[HISS] Sr₂CN₂F₂ (P3̄m1, No. 164): C33 = 129.8 GPa, C44 = 12.12 GPa, Hill-averaged Poisson ratio = 0.359, longitudinal wave speed cL in a polycrystal = 5.160 km s⁻¹, transverse wave speed cT in a polycrystalline solid = 2.417 km s⁻¹, θD^el = 316.7 K